Re2SSeTe2 (No. 2), 2D sheet, 2-layer-thick film by r2SCAN+D3(BJ) -> CBM depth below vacuum 4.08 eV
HfSnPtSe6, 2D sheet by PBEsol -> CBM depth below vacuum 4.85 eV
TaNO(001) surface (No. 12), 19.2 Å thick by r2SCAN -> CBM depth below vacuum 4.20 eV
YSc4N5 (I4/m), (100) surface, 14.4 Å film by LDA -> CBM depth below vacuum 3.64 eV
Sc2S3 (Fddd), (010) surface, 5.1 Å film by r2SCAN+rVV10 -> CBM depth below vacuum 3.96 eV
Sr2In2O5, (100)-cut slab, ca. 14 Å thick, in the ordered crystal's own setting, outermost Sr sites occupied by Pb by HSE06 -> CBM depth below vacuum 2.44 eV
BeCu2I4(101) surface (No. 121), 5.3 Å thick by r2SCAN+D4 -> CBM depth below vacuum 2.15 eV
KAuC2(110) surface (No. 123), 9.0 Å thick by HSE12 -> CBM depth below vacuum 2.55 eV
IrBiS (Pca21), (100) surface, 6.1 Å film by PBEsol -> CBM depth below vacuum 4.39 eV
Cs3Au2Br(110) surface (No. 123), 5.9 Å thick by vdW-DF2 -> CBM depth below vacuum 2.22 eV
PbSn2Te3(010) surface (No. 71), 15.9 Å thick by SCAN -> CBM depth below vacuum 3.80 eV
MgCd4S2Te3(11-20) surface (No. 160), 6.6 Å thick by BEEF-vdW -> CBM depth below vacuum 4.13 eV